DFT results

## cubic O$_{6}$RbW$_{2}$ [Fd-3m, #227], -0.8% biaxial strain parallel to (001)
DFT (LDA) results
remark: doubtful: the average over energy may be far from the value at the Fermi level itself, and can even change the other way
electronic density of states near the Fermi level (within about 0.4 eV): 0.503 states/eV per atom

## orthorhombic Te$_{8}$Ti$_{3}$W [Imm2, #44], in the WMo$_{3}$Te$_{8}$ lattice
rev-vdW-DF2 results
electronic density of states near the Fermi level (within about 0.4 eV): 0.806 states/eV per atom

## Pt2GeSi [Pm], at 6 GPa
LAK results
electronic density of states near the Fermi level (within about 0.4 eV): 0.222 states/eV per atom

## RbOs2O6 [Fd-3m], +3% biaxial strain in the (001) plane, other dimensions held
WC results
electronic density of states near the Fermi level (within about 0.4 eV): 0.639 states/eV per atom

## monoclinic C$_{2}$N$_{4}$Nb$_{5}$Ta [C2/m, #12]
WC results
electronic density of states near the Fermi level (within about 0.4 eV): 0.361 states/eV per atom

## Co3S4 [Fd-3m], +1.5% biaxial strain in the (001) plane
DFT-PBE results
electronic density of states near the Fermi level (within about 0.4 eV): 0.688 states/eV per atom
E$_{strain}$: 3.619 meV/atom
average in-plane stress (tensile positive): 2.751 GPa

## monoclinic Se$_{8}$SiTi$_{3}$ [C2/m, #12], -1.6% biaxial strain parallel to (100)
GFN1-xTB (tight binding) results
electronic density of states near the Fermi level (within about 0.4 eV): 1.099 states/eV per atom
E$_{strain}$: 3.833 meV/atom
average in-plane stress (tensile positive): -2.545 GPa

## trigonal Cr$_{5}$I$_{4}$P$_{4}$ [P3m1, #156], +2% biaxial strain parallel to (0001)
DFT-PBEsol results
electronic density of states near the Fermi level (within about 0.4 eV): 0.331 states/eV per atom
spin polarization ratio near the Fermi energy: 41.17 %
largest atomic spin magnetic moment: 2.546 Bohr magnetons
E$_{strain}$: 6.602 meV/atom
average in-plane stress (tensile positive): 2.426 GPa

## monoclinic ordered Ge$_{0.5}$Si$_{4.5}$C [Cm, #8]
DFT-PBEsol results
electronic density of states near the Fermi level (within about 0.4 eV): 0.135 states/eV per atom

## trigonal ordered W$_{0.25}$Mo$_{0.75}$N [P-3m1, #164]
DFT-r2SCAN results
electronic density of states near the Fermi level (within about 0.4 eV): 0.368 states/eV per atom

## zeta-FeZn$_{13}$, +2% biaxial strain parallel to (001)
DFT (LDA) results
electronic density of states near the Fermi level (within about 0.4 eV): 0.311 states/eV per atom
spin polarization ratio near the Fermi energy: -8.03 %
largest atomic spin magnetic moment: 0.527 Bohr magnetons

## Hf2CN [Pmmm]
DFT-r2SCAN results
electronic density of states near the Fermi level (within about 0.4 eV): 0.210 states/eV per atom
E − E(Pm ordering): -2.584 meV/atom

## tetragonal Li$_{2}$S$_{7}$SrTa$_{2}$ [I4/mmm, #139], in the Li$_{2}$SrTa$_{2}$Se$_{7}$ lattice
DFT-PBE results
electronic density of states near the Fermi level (within about 0.4 eV): 0.143 states/eV per atom

## hexagonal CrO$_{2}$W [P-6, #174]
DFT-PBE results
electronic density of states near the Fermi level (within about 0.4 eV): 0.680 states/eV per atom
spin polarization ratio near the Fermi energy: 42.96 %
largest atomic spin magnetic moment: 3.305 Bohr magnetons

## hexagonal Pb$_{3}$Y$_{5}$ [P6$_{3}$/mcm, #193], +2% biaxial strain parallel to (10-10)
DFT-r2SCAN results
electronic density of states near the Fermi level (within about 0.4 eV): 0.581 states/eV per atom
E$_{strain}$: 8.886 meV/atom
average in-plane stress (tensile positive): 2.379 GPa

## trigonal C$_{2}$GaV [P3m1, #156]
DFT-PBEsol results
remark: doubtful: the average over energy may be far from the value at the Fermi level itself, and can even change the other way
electronic density of states near the Fermi level (within about 0.4 eV): 0.358 states/eV per atom

## Ta4TeSe7 [P3m1]
DFT-r2SCAN results
electronic density of states near the Fermi level (within about 0.4 eV): 0.635 states/eV per atom

## HfZr5N6 [P-6m2], +0.75% shear strain between [0001] and [1-100]
DFT-PBE results
electronic density of states near the Fermi level (within about 0.4 eV): 0.263 states/eV per atom

## tetragonal LaNaO$_{4}$V [I4mm, #107], ferromagnetic (110) sheets with alternating magnetization
DFT-PBE results
remark: doubtful
electronic density of states near the Fermi level (within about 0.4 eV): 0.405 states/eV per atom

## trigonal BiC$_{2}$Ta [P3m1, #156]
r²SCAN+rVV10 results
electronic density of states near the Fermi level (within about 0.4 eV): 0.308 states/eV per atom

## monoclinic C$_{3}$GePb$_{2}$ [C2/m, #12]
DFT-PBEsol results
electronic density of states near the Fermi level (within about 0.4 eV): 0.351 states/eV per atom

## trigonal AsGa$_{3}$N$_{2}$ [P3m1, #156]
DFT (LDA) results
remark: doubtful
electronic density of states near the Fermi level (within about 0.4 eV): 0.128 states/eV per atom

## CrTiNbN3 [P-3m1], P-3m1 order with 0% unlike pairs
DFT-PBEsol results
electronic density of states near the Fermi level (within about 0.4 eV): 0.465 states/eV per atom
spin polarization ratio near the Fermi energy: 1.81 %
largest atomic spin magnetic moment: 2.138 Bohr magnetons
E − E(P3m1 ordering): 12.40 meV/atom

## trigonal AlLa$_{3}$O$_{9}$Ti$_{2}$ [P-3m1, #164], sheared by +1.5% between the [0001] and [11-20] axes
DFT-PBE results
electronic density of states near the Fermi level (within about 0.4 eV): 0.388 states/eV per atom
spin polarization ratio near the Fermi energy: 12.51 %
largest atomic spin magnetic moment: 0.323 Bohr magnetons
E$_{strain}$: 0.641 meV/atom
shear stress: 1.133 GPa